[r2SCAN ΔSCF on r2SCAN+rVV10 geometries] bare (111)-oriented rhodium surface, surface Rh atom (bonded to 9 Rh, and to Co of the adsorbate; level with the adsorbate-free surface's top heavy atom; one of 3 alike) beside the adsorbed product of the step Co(C5H5)(CO)* → Co(C5H5)* + CO* (earlier: CoCp(CO)2 dissociates at its bond to CO), surface coverage 1.01 nm⁻² (remark: its lab check passed, but had no case like this; may be in another magnetic state; the product may have lower forms): Rh 3d5/2 core-level binding energy (CLBE, Fermi-level reference, aligned to one measured peak) = 306.95 eV, ΔE_B(Rh 3d5/2) relative to the substrate line = -0.27 eV, ΔBE_initial(Rh 3d5/2) vs. substrate peak = -0.31 eV, core-hole screening contribution to the Rh 3d5/2 BE shift relative to the substrate signal = 0.04 eV